DFT results

| Formula | Space group | Case | Functional | Softest optical mode frequency at q = 0 (negative if unstable) [cm-1] | Average ε∞ | Directionally averaged long-wavelength refractive index | Birefringence (ne − no) |
|---|---|---|---|---|---|---|---|
| ReRb2CsO4 | I-4 | +1.6% isotropic strain within the (001) plane | r2SCAN | 57.36 | 3.041 | 1.744 | -0.054 |